Simulation summary

formula & symmetry & system & method & remark & isotropic elastic dipole in charge state 0 (positive for lattice expansion) [eV] \\
\hline
cubic boron monoarsenide & - & tin dopant on a boron site ($\mathrm{Sn_{B}}$), lowest formation energy configuration for each q & DD-r²SCAN & not checked against measurements & 21.5 \\
cubic indium monophosphide & F-43m & rhenium dopant on an indium site ($\mathrm{Re_{In}}$), lowest formation energy configuration for each q & DD-r²SCAN & - & -6.4 \\